Computed values

Formula; Space group; System; Theory; Remark; Result
h-BN; P6_3/mmc, hexagonal; interstitial hydrogen next to oxygen replacing nitrogen, at the measured lattice, charge 0, atom: B with 1 H at 1.19 Å, 2 N at 1.49 Å and 1 O at 1.72 Å, 1.2 Å from the defect; HSE06 ΔSCF on r²SCAN geometries; such values missed their lab check, which had only other elements; B 1s binding energy shift with respect to the pristine bulk -0.33 eV
wurtzite BeO; P63mc; B on Be's site next to B on Be's site, charge 0, atom: B with 3 O at 1.51 to 1.69 Å and 1 B at 1.73 Å, part of the defect; PBEsol ΔSCF on r²SCAN geometries; such values missed their lab check, which had only other elements; B 1s core-level shift with respect to B_Be in the +1 charge state -2.71 eV